| Formula | System | Functional | Remark | Result |
|---|---|---|---|---|
| the reaction Rh(cod)(Cp)* → Rh(cod)* + (Cp)* on Rh(111) precovered with 3.8 NH per nm² | 1.57 nm² cell, cod: 1,5-cyclooctadiene | rev-vdW-DF2 | this method missed its lab check on clean surfaces' barriers; any barrier to entering the layer is left out; only an estimate, as no saddle converged | ETS − E(gas-phase reactant) -0.17 eV |
| the reaction MoCp(CO)2(NO)* → MoCp(CO)(NO)* + CO* on Mo(110) precovered with 11.4 H per nm² | 1.75 nm² cell | r2SCAN+rVV10//rev-vdW-DF2 | the same calculation in rev-vdW-DF2 missed its lab check on clean surfaces' barriers; the barrier may be too high, as the path starts above the reactants' lowest state | ETS − E(gas-phase reactant) -4.77 eV; transition-state energy relative to that on the clean surface, both referenced to the gas phase 1.47 eV |
| reaction Ru(C6H6)(chd)* → Ru(cyclo[CCHCHCHCHCH])(chd)* + H* on Ru(0001) precovered with 7.5 H per nm² | 1.59 nm² cell, chd: 1,3-cyclohexadiene | RPBE//rev-vdW-DF2 | any barrier to entering the layer is left out | ETS − E(gas-phase reactant) 0.98 eV |
| C2H2(ads) → 2 CH(ads) on Ir(111) with 23.3 preadsorbed B atoms per nm² | A = 1.03 nm² | r2SCAN+rVV10//rev-vdW-DF2 | the same calculation in rev-vdW-DF2 missed its lab check on clean surfaces' barriers; the saddle has no imaginary mode on a rigid slab; the surface itself rearranges; the layer rearranges into a higher form than its reference, and a lower one may exist; the search may have missed a lower arrangement of the layer | ETS − E(gas-phase reactant) -2.83 eV |
| formation of SiH2N(CH3)2* and H* from SiH3N(CH3)2* on the Ni/Si-terminated NiSi(111) slab with CH2CHCH2 preadsorbed at a surface density of 1.7 nm⁻² | A = 1.16 nm² | RPBE//rev-vdW-DF2 | - | ETS − E(gas-phase reactant) 0.41 eV |
| reaction Ir(EtCp)(cod)* → Ir(cyclo[C(CHCH3)CHCHCHCH])(cod)* + H* on Al/Ir-terminated IrAl(110) | cod: 1,5-cyclooctadiene | RPBE//rev-vdW-DF2 | - | ETS − E(gas-phase reactant) 1.39 eV |
| reaction Cu(hfac)2* → Cu(CF3C(O)CC(CF3)O)(hfac)* + H* on Al-terminated θ-CuAl2(001) precovered with 2.7 CH3 per nm² | 1.83 nm² cell, hfac: hexafluoroacetylacetonate | rev-vdW-DF2 | this method missed its lab check on clean surfaces' barriers; the barrier may be too high, as the path starts above the reactants' lowest state; the surface itself rearranges | ETS − E(gas-phase reactant) -3.47 eV; transition-state energy relative to that on the clean surface, both referenced to the gas phase 0.45 eV |
| SiH4* → SiH3* + H* on Si-terminated C54-TiSi2(111) with preadsorbed CH3CH(CH3)O at 4.4 nm⁻² | A = 1.36 nm² | RPBE//rev-vdW-DF2 | the layer has a lower arrangement that the search missed; the surface itself rearranges; counts from the reactant's rearranged layer; the top may be too high, as its layer is in a higher form than the reactant's; the search may have missed a lower arrangement of the layer | ETS − E(gas-phase reactant) 1.59 eV |
| reaction Ni(EtCp)2* → Ni(cyclo[C(CHCH3)CHCHCHCH])(EtCp)* + H* on Al/Ni-terminated NiAl(110) | - | RPBE//rev-vdW-DF2 | - | ETS − E(gas-phase reactant) 1.39 eV |
| reaction CoCp2* → Co(Cp)* + (Cp)* on Al/Co-terminated CoAl(110) | - | rev-vdW-DF2 | this method missed its lab check; the saddle has no imaginary mode on a rigid slab; DFT didn't follow the whole path | ETS − E(gas-phase reactant) -0.47 eV |
| the reaction SiH3I* → SiH2I* + H* on Si-terminated IrSi(011) (axes b < a < c) | - | RPBE//rev-vdW-DF2 | the saddle has no imaginary mode on a rigid slab; it probably has a faster way to split; the saddle is mainly another motion than the bond's breaking | ETS − E(gas-phase reactant) 0.20 eV |
| reaction SiCl3F(a) → SiCl2F(a) + Cl(a) on δ-Ni2Si(100), Ni termination, b < a < c axis convention | - | RPBE//rev-vdW-DF2 | - | ETS − E(gas-phase reactant) 0.55 eV |
| the reaction SiO* → O* + Si* on Si-terminated tetragonal MoSi2(112) | - | rev-vdW-DF2 | this method missed its lab check | ETS − E(gas-phase reactant) -1.61 eV |